Calculated properties

compound & theory & shortest distance across the interface [Å] & interface dipole barrier [eV] \\
\hline
Cu$_{3}$Ge(100) (Pmmn) grown on ZnF$_{2}$(100) (P4$_{2}$/mnm) & r2SCAN+rVV10 & 2.06 & -1.00 \\
Fm-3m Al(111) on P-3m1 La2O3(0001), fit 3 & r2SCAN+rVV10 & 1.83 & 1.55 \\